| Crystal | System | Theory | Remark | Integrated s spin density within the atom's PAW sphere [electrons] | p-orbital spin population in the atom's PAW sphere [electrons] | l = 2 spin population in the atom's PAW augmentation sphere [electrons] |
|---|---|---|---|---|---|---|
| amorphous InGaZnO4 of low density (5.53 g/cm³) | In atom (neighbours O at 2.06, 2.13, 2.18, 2.21, 2.22 and 2.33 Å; nearest metal Ga at 3.02 Å; 3.66 Å from the defect) at an O vacancy holding one H (charge 0; as H on metal; the missing O was bonded to 3 In and 1 Ga; nearest metals Ga at 1.9 Å, In at 2.6 Å, In at 2.6 Å, In at 3.2 Å and Ga at 3.2 Å) | r2SCAN | a learned potential made the glass; this form is never the stable one in HSE06 | 0.001 | 0.001 | 0.001 |